Calculated properties

crystal  symmetry  system  theory  remark  result  expt.
Ge₂Si₃C₂  R3m  -  r²SCAN  -  density of states within about 0.4 eV of the Fermi energy 0.131 states/eV per atom  -
ScZr₂Fe  -  (001) film, ~8 Å thick, indexed on the ordered crystal's axes  PBEsol  -  density of states within about 0.2 eV of the Fermi energy 1.409 states/eV per atom  -
Ag₂Cu₃ (100)  P4/nmm  11.5 Å thick  r²SCAN  -  surface energy per unit area 1.4 J/m^2  -
Y₆MoO₁₂  R3̄  hafnium at the yttrium position (Hf_Y), 1/12 substitution  LDA  doubtful: differences from other cells or methods may come from unequal k-meshes, smearings or other settings  largest on-site spin moment 0.732 μB  -
Hf2ZrS4Se2  P1  Ti substituting for Zr, 1 in 4  rVV10  -  substitutional energy 0.9 eV  -
Rb₂TaCl₆ (111)  Fm3̄m  5.7 Å thick  r²SCAN  -  density of states within about 0.2 eV of the Fermi energy 1.209 states/eV per atom  -
Sc₃RhZn₈  Cm  neutral vacancy on the scandium sublattice (V_Sc) (next to 3 Rh, 1 Sc and 12 Zn), 36 atoms/cell  r²SCAN  -  density of states within about 0.4 eV of the Fermi energy 0.492 states/eV per atom  -
Hf₅CN₄ (100)  C2/m  9.2 Å thick  HSEsol  -  theoretical energy band gap 0.0 eV  -
MgLaAg₂ (101̄0)  P6₃/mmc  12.5 Å thick  r²SCAN  -  surface energy per unit area 1.1 J/m^2  -
Cu₃PS₄  Pmn2₁  palladium at the copper position (Pd_Cu) (site 1 of 2), 1/12 substitution  PBEsol  -  substitutional energy 0.8 eV  -
Co₂Al₃  I4/mmm  -  HISS  -  density of states within about 0.4 eV of the Fermi energy 0.211 states/eV per atom; spin polarization around the Fermi energy 6.89 %; largest on-site spin moment 1.058 μB  -
UPb2TeO8  P21/c  -  TASK  -  theoretical Eg^dir 2.471 eV  -
Cr₂PdTe₆  P3̄1m  sheet, 1L  HSE06  -  theoretical energy band gap 0.0 eV  -
TaMn₄Ga  F4̄3m  neutral vacancy on the gallium sublattice (V_Ga), 24 atoms per supercell, pure elements as reference  MS-PBEl  doubtful: it includes the strain energy of another functional's geometry  ΔEf 3.5 eV  -
ZnO  Pbca  -  HSE06  -  theoretical energy band gap 2.5 eV  ZnO (P63mc): band gap = 3.2 eV (300 K)
Ru₄Rh₃Co₅  P3m1  platinum at the rhodium position (Pt_Rh) (site 1 of 3), Pt doping level: 8.33%  PBEsol  -  density of states within about 0.4 eV of the Fermi energy 1.189 states/eV per atom; spin polarization around the Fermi energy -1.32 %; cell spin magnetic moment 27.51 μB; largest on-site spin moment 1.749 μB  -